DFT results

With r2SCAN+rVV10, we obtain for C24H26Cl2N4O12 [P2/c] a main component V$_{zz}$ of the EFG tensor at N of 1.98 ×10²¹ V/m², an EFG asymmetry parameter η at the N site of 0.38, a N quadrupolar coupling magnitude of 0.977 MHz, a highest ν$_{NQR}$(N) of 0.826 MHz, a main component V$_{zz}$ of the EFG tensor at Cl of 2.36 ×10²¹ V/m² and an EFG asymmetry parameter η at the Cl site of 0.88.
Calculations on Ba2 Cl1 Cu2 O8 Pb2 Ta1 [No. 123] with r2SCAN meta-GGA yield a formation energy relative to the convex hull of 6 meV per atom, a crystal binding energy relative to isolated atoms of 5.21 eV per atom, a volumetric mass density of 7.83 g/cm^3 and a DFT+SOC formation energy of -2.082 eV per atom.
Calculations on Cu1 In2 Mn1 Rh4 [No. 123] with r2SCAN meta-GGA yield a net spin moment of 0.00 Bohr magnetons per atom.
With r2SCAN meta-GGA, we obtain for Au1 N1 Ta3 [No. 63] a mean Bader basin volume V$_{Bader}$ of Ta of 14.6 Å³, a mean Bader basin volume V$_{Bader}$ of Au of 21.5 Å³ and a mean Bader basin volume V$_{Bader}$ of N of 9.8 Å³.
Calculations on AuTiF6 [P-1] with r2SCAN+U+rVV10 shifted to the HSE06 gap yield an E$_{onset}$ (direct absorption, α = 1/μm) of 3.10 eV, a computed E$_{onset}$ − E$_{g}$ of 0.07 eV, an E$_{onset}$ (direct absorption, α = 10/μm) of 3.10 eV, a 589 nm absorption coefficient due to k-conserving transitions of 0.00 per μm and a η$_{max}$ of an ideal 0.5 μm thick solar cell (direct transitions only) of 1.8 %.
Calculations on K3Cd4F12 [Im-3] with r2SCAN meta-GGA yield a bare plasma frequency ω$_{pl}$ of 1.78 eV, an rms electron group velocity at E$_{F}$ of 2.47 ×10⁵ m/s and a ρ$_{0}$ × λ of 38.9 ×10⁻¹⁶ Ω m².
Calculations on As1 B2 Ca3 Pt9 [No. 164] with r2SCAN meta-GGA yield a computed energy band gap of 0.00 eV.
Calculations on Na1 Np1 S4 Tl2 [No. 10] with HSE06 hybrid DFT yield a computed energy band gap of 0.46 eV.